Calculations on In3As2 (R-3m) with PET-OMat-S (machine-learned potential) yield a bulk modulus B$_0$ of 43 GPa.

Calculations on orthorhombic Au$_2$Ag (Immm) with PET-OMAD-S (machine-learned potential) yield a bulk modulus B$_0$ of 140 GPa.

With PET-OMAD-S (machine-learned potential), we obtain for monoclinic K$_2$CdBr$_3$Cl (Cm) a bulk modulus B$_0$ of 16 GPa.

Calculations on In5SnBi3Te (P1) with MACE-MPA-0+D3(BJ) (machine-learned potential) yield a bulk modulus B$_0$ of 37 GPa.

With PBEsol+D3(BJ), we obtain for monoclinic HSbS$_2$ (C2/m) a bulk modulus B$_0$ of 30 GPa.

Calculations on monoclinic Gd$_3$CsNa$_2$S$_6$ (C2/m) with HSE06 yield a bulk modulus B$_0$ of 43 GPa.

Calculations on rhombohedral Nb$_3$Mo$_3$IrAl (R3) with MACE-MPA-0 (machine-learned potential) yield a bulk modulus B$_0$ of 184 GPa.

Calculations on Zr2Pt2GaSb (I-42d) with PET-OMAD-S (machine-learned potential) yield a bulk modulus B$_0$ of 143 GPa.

Calculations on rhombohedral ordered Mg$_{0.8}$Zn$_{0.2}$O (R$\bar{3}$m) with PET-MAD-S 1.6 (machine-learned potential) yield a bulk modulus B$_0$ of 163 GPa.

With PET-OMat-S (machine-learned potential), we obtain for orthorhombic WPt$_2$Cu (Pmmm) a bulk modulus B$_0$ of 236 GPa.

With MACE-MPA-0 (machine-learned potential), we obtain for TaMoIr2 (Pmmm) a bulk modulus B$_0$ of 290 GPa.

With PBEsol, we obtain for Cs4NaLi3Se4 (I-42m) a bulk modulus B$_0$ of 20 GPa.